Computed values

* In$_2$NiLa$_5$ (Pbam, no. 55): r²SCAN closest La–Ni contact distance 2.69 angstrom, closest La–In contact distance 3.36 angstrom
* Ti2IrZn (Cmcm): r²SCAN closest Ti–Zn contact distance 2.67 angstrom, closest Ti–Ir contact distance 2.69 angstrom
* Cr$_3$ZnNa$_4$O$_8$ (R-3m, no. 166): r²SCAN+U closest Cr–O contact distance 1.98 angstrom, closest Zn–O contact distance 2.09 angstrom, closest Na–O contact distance 2.29 angstrom
* IrOsSc$_2$ (Fm-3m, no. 225): r²SCAN closest Sc–Ir contact distance 2.77 angstrom, closest Sc–Os contact distance 2.77 angstrom
* Sn$_2$PdY$_3$ (Pnma, no. 62): r²SCAN closest Pd–Sn contact distance 2.75 angstrom, closest Y–Pd contact distance 2.96 angstrom
* Sn$_{10}$Au$_4$Ni (R-3m, no. 166): r²SCAN closest Ni–Sn contact distance 2.66 angstrom, closest Au–Sn contact distance 2.86 angstrom
* LiRuIrSi (F-43m): r²SCAN closest Li–Ir contact distance 2.50 angstrom, closest Li–Ru contact distance 2.50 angstrom, closest Ru–Si contact distance 2.50 angstrom
* Sc$_4$Y$_2$Te$_9$ (P-3c1, no. 165): r²SCAN+rVV10 closest Sc–Te contact distance 2.90 angstrom, closest Y–Te contact distance 3.02 angstrom
* potassium ytterbium tungstate (C2/c, no. 15): r²SCAN closest W–O contact distance 1.79 angstrom, closest Yb–O contact distance 2.23 angstrom, closest K–O contact distance 2.77 angstrom
* GaPt$_6$Mo (P4/mmm, no. 123): r²SCAN closest Mo–Pt contact distance 2.76 angstrom, d$_{NN}$(Pt–Pt) 2.76 angstrom, closest Pt–Ga contact distance 2.78 angstrom
* TiAg$_2$Rb$_2$Se$_4$ (C222, no. 21): r²SCAN+rVV10 closest Ti–Se contact distance 2.43 angstrom, closest Ag–Se contact distance 2.63 angstrom, closest Rb–Se contact distance 3.49 angstrom
* Sc3NiGe3 (C2/m): r²SCAN closest Ni–Ge contact distance 2.33 angstrom, d$_{NN}$(Ge–Ge) 2.59 angstrom, closest Sc–Ge contact distance 2.72 angstrom
* Pd5BiAs (P4/mmm): r²SCAN closest Pd–As contact distance 2.50 angstrom, closest Pd–Bi contact distance 2.88 angstrom
* CuTi$_4$C$_2$ (Cmcm, no. 63): r²SCAN closest Ti–C contact distance 2.10 angstrom, closest Ti–Cu contact distance 2.48 angstrom
* Zn$_3$Au$_4$CaSr$_2$ (P-4m2, no. 115): r²SCAN closest Au–Zn contact distance 2.57 angstrom, closest Ca–Au contact distance 2.90 angstrom, closest Sr–Zn contact distance 3.40 angstrom
* NpFe$_2$Na$_2$O$_6$ (Cm, no. 8): r²SCAN+U closest Fe–O contact distance 2.06 angstrom, closest Np–O contact distance 2.07 angstrom, closest Na–O contact distance 2.35 angstrom